Mn3Pd5 intermetallic (Cmmm), dilute solid solution of aluminum; r2SCAN (remark: it replaces Mn); heat of solution at saturation 0.07 eV; change of volume -1.7 Å³ per solute atom